Calculated properties

baddeleyite-type hafnium oxide, hafnium-site vacancy (V_Hf), charge -1, spin 1/2, about C1 symmetry, nucleus: O with 1 O at 1.32 Å and 1 Hf at 2.73 Å, part of the defect and with the most spin
functional: r2SCAN on HSE06 geometries
remark: the state is in doubt
oxygen-17 quadrupole coupling constant (QCC): 17.7 MHz
net unpaired spin inside the atomic Voronoi polyhedron: 0.619 electrons

alpha-quartz silica, defect pair of a hydrogen interstitial defect and silicon-site aluminum (H_i–Al_Si), charge -1, spin 1/2, about C1 symmetry, nucleus: O with 1 Si at 1.57 Å and 1 Al at 1.73 Å, 2.42 Å from the atom with the most spin
functional: r2SCAN on HSE06 geometries
remark: this charge is never the stable one
oxygen-17 quadrupole coupling constant (QCC): -3.45 MHz
net unpaired spin inside the atomic Voronoi polyhedron: 0.032 electrons